Simulation summary

Q: What does HSE06 give for Rb2CaMgI6 in Fm-3m?
A: The calculated direct gap E_g^dir is 3.72 eV.